First-principles data

r2SCAN+rVV10 gives hexagonal Hf5Si3(0001) deposited on hexagonal CdSe(11-20) (remark: this method failed a lab check: work of separation) an ideal work of separation of 2.17 J/m2.
r2SCAN+rVV10 gives tetragonal ZrO2(100) deposited on cubic GaSb(110) an ideal work of separation of 0.897 J/m2, a minimum interfacial distance of 1.83 Å and an interface dipole potential of -1.61 eV.